Formula; Symmetry; Case; Theory; Remark; Result
Hf2NbSb; P4/mmm, #123; titanium dopant on a niobium site, 1 in 8; r²SCAN; -; density of states within about 0.4 eV of the Fermi energy 0.658 states/eV per atom
Ca6Al2O; C2/m, #12; neutral missing aluminum atom, 36-atom cell; HSE06; -; density of states within about 0.4 eV of the Fermi energy 0.530 states/eV per atom
Co2Ni2Si3Ge5; Cm; neutral Ge vacancy (next to 2 Co, 2 Ge, 2 Ni and 5 Si), 36-atom cell; PBEsol; -; density of states within about 0.4 eV of the Fermi energy 0.337 states/eV per atom
Ba2Pd4As3Bi; C222, #21; -; r²SCAN; -; density of states within about 0.4 eV of the Fermi energy 0.534 states/eV per atom
NbCo2; Fd-3m, #227; sodium dopant on a niobium site, 1 in 8; HSE06; -; "density of states within about 0.4 eV of the Fermi energy 0.489 states/eV per atom; spin polarisation of the electronic states near the Fermi level 7.99 %; max. atomic spin moment ms 2.144 μ_B"
Fe7B3; P6_3mc, #186; carbon dopant on a boron site, 1 in 12; HSE06; -; "density of states within about 0.4 eV of the Fermi energy 0.250 states/eV per atom; spin polarisation of the electronic states near the Fermi level -35.08 %; net spin magnetic moment per cell 68.41 μ_B; max. atomic spin moment ms 2.763 μ_B"
Nb7C3N4; P-6m2, #187; phosphorus dopant on a nitrogen site (site 2 of 2), 8.33% P; r2SCAN+rVV10; -; density of states within about 0.4 eV of the Fermi energy 0.460 states/eV per atom
ordered PdIn0.75Al0.25; P4/mmm, #123; -; HSEsol; doubtful; density of states within about 0.4 eV of the Fermi energy 0.231 states/eV per atom
NbRu6Al5; C2/m, #12; tin dopant on an aluminum site (site 3 of 3), 1 in 10; HSE06; -; density of states within about 0.4 eV of the Fermi energy 0.379 states/eV per atom
Nb3Ir; Pm-3n; -; PBEsol; -; density of states within about 0.4 eV of the Fermi energy 0.762 states/eV per atom
B20 PdAl; -; vanadium dopant on a palladium site, 6.25% V; LDA; -; "density of states within about 0.4 eV of the Fermi energy 0.315 states/eV per atom; spin polarisation of the electronic states near the Fermi level 15.74 %; net spin magnetic moment per cell 2.621 μ_B; max. atomic spin moment ms 2.024 μ_B"
NaCaNi4In4; P-1, #2; -; r²SCAN; -; "density of states within about 0.4 eV of the Fermi energy 0.592 states/eV per atom; G_VRH 25.45 GPa; Young's modulus (Voigt–Reuss–Hill average) 67.63 GPa; alloy formation enthalpy from the C2/m parent compounds NaNi2In2 and CaNi2In2 -1.478 meV/atom; νH 0.329; longitudinal acoustic velocity (polycrystalline average) 3.972 km/s"